compound & space group & system & method & remark & result & expt. \\
\hline
Na₃TaF₈ (sodium octafluorotantalate) & C2/c & under an applied pressure of 6 GPa & evGW0@PBEsol & - & theoretical Eg (direct) 10.19 eV & - \\
Sb₂Se₅ (antimony pentaselenide) & C2/m & cell parameters taken from As₂Se₅ & DFT-LDA & - & theoretical band gap 0.00 eV & - \\
Cd₄AsSe₂I & Ama2 & - & GGA-PBEsol & - & ΔE relative to the I4̄2m configuration 6.385 meV atom⁻¹ & - \\
Zr4RuAlC2 & P-6m2 & at 8 GPa & r²SCAN & - & atomic volume 15.7 Å3/atom & - \\
B₂Sb₃N₄P & I4̄m2 & - & GGA-PBEsol & - & electronic density of states near the Fermi level (within about 0.2 eV) 0.329 states/eV per atom & - \\
SnPt₂Se₆ & C2/m & - & rev-vdW-DF2 & - & atomic volume 23.5 Å3/atom & - \\
Ti₄CrN₄ & I4/m & (001) plane strained biaxially by +1.2% & HSE & - & electronic density of states near the Fermi level (within about 0.2 eV) 0.331 states/eV per atom; spin polarization around the Fermi energy -0.98 %; maximum atom-resolved spin moment 2.786 μ_B & - \\
NaSbS₂ (sodium antimony disulfide) & C2/m & - & r²SCAN & - & minimum first-shell coordination distance d_min of Sb 2.427 Å; maximum first-shell bond length around antimony 2.879 Å & - \\
IrAgZnGa & F4̄3m & - & PET-OMat-S (machine-learned potential) & - & formation energy from the elements -0.12 eV atom⁻¹ & - \\
ScInO3 & Pmn21 & on the lattice of YScO3 & r²SCAN & doubtful & direction-averaged hole mass mh (harmonic mean) 2.106 m_e & - \\
Sc₂Ir₃Pb₂ & R3m & - & GGA-PBEsol & - & atomic volume 18.9 Å3/atom & - \\
CuPt₄Ag₃ & P3m1 & - & GGA-PBEsol & - & atomic volume 15.1 Å3/atom & - \\
GeBi₄STe₆ & P3̄m1 & - & r2SCAN+rVV10 & - & lattice parameter a 4.306 Å; c lattice constant 24.12 Å; crystallographic density Dx 7.316 g/cm^3; avg. NN distance rNN 3.024 Å & - \\
ordered Ta₀.₅Nb₀.₅S₂ & P3̄m1 & (0001) plane strained biaxially by -2% & HSE12s & - & electronic density of states near the Fermi level (within about 0.4 eV) 0.565 states/eV per atom & - \\
β-dichromium nitride & - & - & HSE & - & formation energy from the elements 0.41 eV atom⁻¹ & formation enthalpy = -26.3 kcal/mol (298 K) \\
Ag₂MnSnS₄ & I4̄ & - & r²SCAN & - & Debye characteristic temperature from elastic data 206.4 K & - \\
CrAl & Pm3̄m & - & GGA-PBEsol & not the ground state & atomic volume 13.5 Å3/atom & - \\
KNp₂Te₆ & Immm & - & GGA-PBEsol & doubtful: the k-mesh, or the interpolation on it, may be too coarse & maximum atom-resolved spin moment 3.406 μ_B & - \\
VCu8 & I4/mmm & - & r²SCAN & - & formation energy from the elements 0.09 eV atom⁻¹ & - \\
Fe₇Pt & Pmmm & - & PET-OMat-S (machine-learned potential) & - & lowest Γ-point phonon frequency excluding acoustic modes (imaginary reported as negative) 71.49 cm-1 & - \\
TiMoCo₃Ga₃ & P4̄m2 & - & GGA-PBEsol & - & crystallographic density Dx 8.661 g/cm^3; avg. NN distance rNN 2.525 Å; lattice parameter a 3.570 Å; c lattice constant 7.971 Å; Ga-site bond length averaged over the 12 nearest neighbours 2.641 Å & - \\
RuCuZn₂ & Fm3̄m & - & RPA@r2SCAN & - & formation energy from the elements -0.04 eV atom⁻¹ & - \\
NiMoF₆ & R3̄ & - & HSE & - & atomic volume 13.6 Å3/atom & - \\
A-type yttrium oxide & P3̄m1 & -3% [112̄0] uniaxial strain, lateral dimensions fixed & GGA-PBEsol & - & direction-averaged hole mass mh (harmonic mean) 0.858 m_e; elastic strain energy 10.56 meV atom⁻¹; σ (uniaxial, tension positive) -8.526 GPa & - \\